We ran GFN1-xTB (tight binding) on Ti3SnO4 (Imm2) (remark: doubtful: it relaxed to a cell whose proportions differ from the given one's by over 8%) and found that its volume is 10 Å³ per atom.